Computed values

With DFT (r2SCAN), we obtain for substitutional Al replacing Hf at the monoclinic HfO2 (101) twin boundary (Hf-site substitutional, d = 3.5 Å from the boundary plane, q = -1, 1 solute per 0.82 nm² of boundary area) (remark: not checked against measurements; no finite-size charge correction) a segregation energy from a substitutional site in bulk HfO2 (negative if bound) of 0.06 eV.